r2SCAN with semicore states gives a Ga atom (bonded to 4 O at 1.82 to 1.87 Å) (the highest in coupling of 3 such) in amorphous InGaZnO4 of low density (5.24 g/cm³) (defect-free, quenched sample 4) (remark: such values missed their lab check; a learned potential made the glass) a ⁷¹Ga quadrupolar coupling constant C_Q of 27.9 MHz.